DFT results

DFT-PBE run on Zn4Sn2SiGeO12 [R3, No. 146] (remark: doubtful: the cell and its end members may not have kept one structure) finished: alloy formation enthalpy from the R3 parent compounds Zn2SnGeO6 and Zn2SnSiO6 = 3.034 meV per atom